Computed values

Q: What does GGA-PBEsol give for Zn at the Σ11 (113)[1-10] symmetric tilt grain boundary in fcc Al (1.08 solute atoms per nm²) (remark: the same calculation in r2SCAN missed its lab check)?
A: The E_seg at the most stable site (reference: most stable site in bulk Al, negative = bound) is -0.06 eV.